First-principles data

GGA-PBEsol run on TiWMo4Cr2C8 (Fmm2) finished: density of states within about 0.4 eV of the Fermi level = 0.461 states/eV per atom, energy of mixing from WMo2CrC4 and TiMo2CrC4 in the Pmm2 structure = 1.872 meV/atom
r²SCAN+SOC run on Ba2Bi (I4/mmm) finished: density of states within about 0.4 eV of the Fermi level = 0.522 states/eV per atom